An In atom (bonded to 6 O; 2.67 Å from the defect) at interstitial H (charge +1; as a hydroxyl; nearest metals In at 2.6 Å, Ga at 2.7 Å, In at 2.7 Å, In at 3.3 Å and In at 3.4 Å) in a-InGaZnO (In:Ga:Zn = 10:1:1) was studied in HSE06 on r2SCAN geometries (remark: such values missed their lab check, which had only other elements; a learned potential made the glass; includes a lasting rearrangement of the glass), where its ¹¹⁵In quadrupolar coupling constant C_Q equals -94 MHz.
An In atom (bonded to 5 O at 2.07 to 2.14 Å) in a-InGaZnO (In:Ga:Zn = 5:1:6) (sample 5, generated by quenching, no defect introduced) was studied in HSE06 on r2SCAN geometries (remark: such values missed their lab check, which had only other elements; a learned potential made the glass), where its ¹¹⁵In quadrupolar coupling constant C_Q equals 170 MHz.
An In atom (bonded to 5 O; 3.99 Å from the defect) at two interstitial H from a split H2 (charge 0; as one H on metal and a hydroxyl; the metals nearest to either H are In at 1.8 Å, In at 2.6 Å, In at 2.6 Å, In at 2.6 Å and In at 2.7 Å) in a-InGaZnO (In:Ga:Zn = 4:1:1) was studied in DFT-r2SCAN (remark: such values missed their lab check, which had only other elements; a learned potential made the glass; the sign means little, as η is near 1), where its ¹¹⁵In quadrupolar coupling constant C_Q equals -195 MHz and its electric field gradient asymmetry parameter equals 0.91.
An In atom (bonded to 5 O and 1 H; to 6 O without the defect; 2.02 Å from the defect) at an O vacancy with one H 2.6 Å away (charge -1; as H on metal; the missing O was bonded to 1 In, 1 Ga and 2 Zn; the metals nearest to the vacant site are Ga at 1.6 Å, In at 1.7 Å, Zn at 2.2 Å, Zn at 2.3 Å and Zn at 3.6 Å) in amorphous In-Ga-Zn oxide (In:Ga:Zn = 2:1:1) was studied in LAK on r2SCAN geometries (remark: such values missed their lab check, which had only other elements; a learned potential made the glass; metals trap two of the electrons, and in HSE06 such forms are almost never as stable as charge +1; the sign means little, as η is near 1), where its ¹¹⁵In quadrupolar coupling constant C_Q equals 186 MHz.
Within DFT-r2SCAN, an In atom (neighbours O at 2.17, 2.17, 2.17, 2.18, 2.20 and 2.23 Å; nearest metal In at 3.06 Å; 3.67 Å from the defect) at an O vacancy (charge +2; the missing O was bonded to 3 In; nearest metals In at 2.3 Å, In at 2.5 Å, In at 3.0 Å, In at 3.6 Å and In at 3.7 Å) in amorphous indium-zinc oxide (5:1 In:Zn) (remark: such values missed their lab check, which had only other elements; a learned potential made the glass; includes a lasting rearrangement of the glass) is found to have a ¹¹⁵In quadrupolar coupling constant C_Q of 141 MHz and an electric field gradient asymmetry parameter of 0.68.
Within DFT-r2SCAN, an In atom (bonded to 6 O; 2.60 Å from the defect) at interstitial H (charge -1; as a hydroxyl; nearest metals Ga at 2.4 Å, Zn at 2.5 Å, In at 2.6 Å, In at 2.8 Å and In at 2.9 Å) in a-InGaZnO (In:Ga:Zn = 3:1:1) (remark: such values missed their lab check, which had only other elements; a learned potential made the glass; it may ionize in a larger cell; metals trap two of the electrons, and in HSE06 such forms are almost never as stable as charge +1; includes a lasting rearrangement of the glass) is found to have a ¹¹⁵In quadrupolar coupling constant C_Q of -246 MHz and an electric field gradient asymmetry parameter of 0.84.
Within HSE06 on r2SCAN geometries, an In atom (bonded to 6 O at 2.16 to 2.39 Å) in amorphous indium-gallium oxide (2:1 In:Ga) (sample 8, generated by quenching, no defect introduced) (remark: such values missed their lab check, which had only other elements; a learned potential made the glass) is found to have a ¹¹⁵In quadrupolar coupling constant C_Q of 197 MHz.
Within HSE06 on r2SCAN geometries, an In atom (bonded to 6 O at 2.13 to 2.41 Å) in a-InGaZnO (In:Ga:Zn = 2:1:3) (sample 6, generated by quenching, no defect introduced) (remark: such values missed their lab check, which had only other elements; a learned potential made the glass) is found to have a ¹¹⁵In quadrupolar coupling constant C_Q of 218 MHz.
An In atom (bonded to 5 O at 2.08 to 2.29 Å) in amorphous In-Zn oxide (In:Zn = 1:2) (defect-free, quenched sample 7) was studied in HSE06 on r2SCAN geometries (remark: such values missed their lab check, which had only other elements; a learned potential made the glass), where its ¹¹⁵In quadrupolar coupling constant C_Q equals 363 MHz.
Within HSE06 on r2SCAN geometries, an In atom (bonded to 6 O at 2.03 to 2.23 Å) in amorphous indium-gallium oxide (1:1 In:Ga) (sample 7, generated by quenching, no defect introduced) (remark: such values missed their lab check, which had only other elements; a learned potential made the glass; the sign means little, as η is near 1) is found to have a ¹¹⁵In quadrupolar coupling constant C_Q of 122 MHz.
An In atom (with a share of the trapped electrons; neighbours O at 2.21, 2.25, 2.30, 2.31 and 2.32 Å; nearest metal Ga at 2.75 Å; 1.69 Å from the defect) at an O vacancy with one H 2.3 Å away (charge -1; as H on metal; the missing O was bonded to 1 In, 2 Ga and 1 Zn; the metals nearest to the vacant site are Ga at 1.6 Å, In at 1.7 Å, Ga at 2.5 Å, Zn at 2.6 Å and In at 3.7 Å) in amorphous In-Ga-Zn oxide (In:Ga:Zn = 1:2:1) was studied in DFT-r2SCAN (remark: such values missed their lab check, which had only other elements; a learned potential made the glass; metals trap two of the electrons, and in HSE06 such forms are almost never as stable as charge +1), where its ¹¹⁵In quadrupolar coupling constant C_Q equals -180 MHz and its electric field gradient asymmetry parameter equals 0.35.
Within DFT-r2SCAN, an In atom (bonded to 6 O; 3.15 Å from the defect) at interstitial H (charge +1; as a hydroxyl; nearest metals In at 2.4 Å, In at 2.4 Å, In at 2.8 Å, In at 2.9 Å and In at 2.9 Å) in amorphous In-Ga oxide (In:Ga = 3:1) (remark: such values missed their lab check, which had only other elements; a learned potential made the glass) is found to have a ¹¹⁵In quadrupolar coupling constant C_Q of -281 MHz and an electric field gradient asymmetry parameter of 0.89.
Within LAK on r2SCAN geometries, an In atom (bonded to 4 O; to 5 O without the defect; 2.69 Å from the defect) at an O vacancy (charge 0; the missing O was bonded to 2 In and 1 Ga; nearest metals In at 1.6 Å, Ga at 1.8 Å, In at 2.7 Å, Ga at 3.0 Å and Ga at 3.3 Å) in amorphous indium-gallium oxide (1:2 In:Ga) (remark: such values missed their lab check, which had only other elements; a learned potential made the glass) is found to have a ¹¹⁵In quadrupolar coupling constant C_Q of 279 MHz.
Within LAK on r2SCAN geometries, an In atom (bonded to 5 O; to 6 O without the defect; 2.83 Å from the defect) at interstitial H (charge +1; as a hydroxyl; nearest metals In at 2.5 Å, In at 2.6 Å, In at 2.7 Å, In at 2.8 Å and In at 3.0 Å) in non-crystalline In2O3 (remark: such values missed their lab check, which had only other elements; a learned potential made the glass) is found to have a ¹¹⁵In quadrupolar coupling constant C_Q of -359 MHz.
An In atom (neighbours O at 2.07, 2.08, 2.23, 2.23, 2.29 and 2.32 Å; nearest metal Ga at 3.00 Å; 2.61 Å from the defect) at interstitial H (charge +1; as a hydroxyl; nearest metals Ga at 2.5 Å, In at 2.6 Å, In at 2.6 Å, In at 2.8 Å and Zn at 3.2 Å) in a-InGaZnO (In:Ga:Zn = 2:3:1) was studied in DFT-r2SCAN (remark: such values missed their lab check, which had only other elements; a learned potential made the glass; includes a lasting rearrangement of the glass), where its ¹¹⁵In quadrupolar coupling constant C_Q equals -310 MHz and its electric field gradient asymmetry parameter equals 0.24.
An In atom (bonded to 6 O; 3.94 Å from the defect) at an O vacancy holding one H (charge -1; as H on metal; the missing O was bonded to 3 In and 1 Zn; nearest metals In at 1.8 Å, In at 2.3 Å, Zn at 2.7 Å, In at 3.7 Å and In at 3.8 Å) in amorphous indium-zinc oxide (2:1 In:Zn) was studied in LAK on r2SCAN geometries (remark: such values missed their lab check, which had only other elements; a learned potential made the glass; it may ionize in a larger cell; metals trap two of the electrons, and in HSE06 such forms are almost never as stable as charge +1), where its ¹¹⁵In quadrupolar coupling constant C_Q equals 134 MHz.
An In atom (bonded to 5 O; to 6 O without the defect; 2.25 Å from the defect) at an O vacancy holding two H (charge +2; as one H on metal and a hydroxyl; the missing O was bonded to 3 In and 1 Zn; nearest metals Zn at 1.9 Å, In at 2.1 Å, In at 2.2 Å, Ga at 3.7 Å and In at 3.8 Å) in a-InGaZnO (In:Ga:Zn = 2:1:2) was studied in DFT-r2SCAN (remark: such values missed their lab check, which had only other elements; a learned potential made the glass), where its ¹¹⁵In quadrupolar coupling constant C_Q equals 190 MHz and its electric field gradient asymmetry parameter equals 0.87.
An In atom (bonded to 6 O; 2.70 Å from the defect) at interstitial H (charge +1; as a hydroxyl; nearest metals Zn at 2.4 Å, Zn at 2.4 Å, Zn at 2.5 Å, In at 2.7 Å and Zn at 2.7 Å) in amorphous In-Zn oxide (In:Zn = 1:5) was studied in DFT-r2SCAN (remark: such values missed their lab check, which had only other elements; a learned potential made the glass), where its ¹¹⁵In quadrupolar coupling constant C_Q equals 199 MHz and its electric field gradient asymmetry parameter equals 0.41.
Within DFT-r2SCAN, an In atom (with a share of the trapped electrons; neighbours O at 2.14, 2.26, 2.27 and 2.34 Å; nearest metal In at 3.00 Å; 4.72 Å from the defect) at interstitial H (charge -1; as a hydroxyl; nearest metals In at 2.4 Å, Zn at 2.4 Å, In at 2.5 Å, Ga at 2.6 Å and In at 3.1 Å) in a-InGaZnO (In:Ga:Zn = 3:2:1) (remark: such values missed their lab check, which had only other elements; a learned potential made the glass; metals trap two of the electrons, and in HSE06 such forms are almost never as stable as charge +1) is found to have a ¹¹⁵In quadrupolar coupling constant C_Q of 278 MHz and an electric field gradient asymmetry parameter of 0.58.
Within HSE06 on r2SCAN geometries, an In atom (bonded to 4 O and 1 H; to 6 O without the defect; 1.91 Å from the defect) at an O vacancy with one H 4.0 Å away (charge -1; as H on metal; the missing O was bonded to 1 In, 1 Ga and 1 Zn; the metals nearest to the vacant site are Ga at 1.4 Å, In at 1.7 Å, Zn at 2.2 Å, Zn at 3.3 Å and In at 3.5 Å) in non-crystalline InGaZnO4 (remark: such values missed their lab check, which had only other elements; a learned potential made the glass; metals trap two of the electrons, and in HSE06 such forms are almost never as stable as charge +1) is found to have a ¹¹⁵In quadrupolar coupling constant C_Q of 126 MHz.
Within DFT-r2SCAN, an In atom (bonded to 6 O; 2.80 Å from the defect) at interstitial H (charge +1; as a hydroxyl; nearest metals Ga at 2.3 Å, Zn at 2.3 Å, Ga at 2.4 Å, Ga at 2.5 Å and In at 2.8 Å) in a-InGaZnO (In:Ga:Zn = 1:4:1) (remark: such values missed their lab check, which had only other elements; a learned potential made the glass; the sign means little, as η is near 1) is found to have a ¹¹⁵In quadrupolar coupling constant C_Q of 192 MHz and an electric field gradient asymmetry parameter of 0.99.
Within DFT-r2SCAN, an In atom (bonded to 5 O; to 6 O without the defect; 2.18 Å from the defect) at an O vacancy with one H 3.5 Å away (charge -1; as H on metal; the missing O was bonded to 3 In and 1 Zn; the metals nearest to the vacant site are In at 1.9 Å, In at 2.2 Å, In at 2.2 Å, In at 2.4 Å and Zn at 2.9 Å) in a-InGaZnO (In:Ga:Zn = 4:2:3) (remark: such values missed their lab check, which had only other elements; a learned potential made the glass; it may ionize in a larger cell; metals trap two of the electrons, and in HSE06 such forms are almost never as stable as charge +1) is found to have a ¹¹⁵In quadrupolar coupling constant C_Q of 193 MHz and an electric field gradient asymmetry parameter of 0.60.